Calculated properties

Task: estimate the r2SCAN+rVV10 result for NiSr₂Zn in R3m.
Answer: field gradient Vzz (Ni) 2.59 ×10²¹ V/m², field gradient's asymmetry (Ni) 0.00, quadrupole coupling size (Ni) 10.1 MHz, highest NQR line (Ni) 5.06 MHz, field gradient Vzz (Zn) 6.30 ×10²¹ V/m² and field gradient's asymmetry (Zn) 0.00

Q: What does r²SCAN give for Au₃Bi₂Pd₂ in P1̄?
A: The field gradient Vzz (Pd) is -3.21 ×10²¹ V/m², the field gradient's asymmetry (Pd) is 0.72, the quadrupole coupling size (Pd) is 51.3 MHz, the highest NQR line (Pd) is 14.2 MHz, the field gradient Vzz (Bi) is 17.3 ×10²¹ V/m² and the field gradient's asymmetry (Bi) is 0.82.

Task: estimate the r2SCAN+rVV10 result for AgCuIn₂Te₄ in I4̄2m.
Answer: field gradient Vzz (Ag) 0.52 ×10²¹ V/m², field gradient's asymmetry (Ag) 0.00, field gradient Vzz (Cu) -1.08 ×10²¹ V/m², field gradient's asymmetry (Cu) 0.00, quadrupole coupling size (Cu) 5.77 MHz and highest NQR line (Cu) 2.88 MHz

Task: estimate the r2SCAN+rVV10 result for F₇In₃Si in Cm.
Answer: field gradient Vzz (Si) -0.16 ×10²¹ V/m² and field gradient's asymmetry (Si) 0.98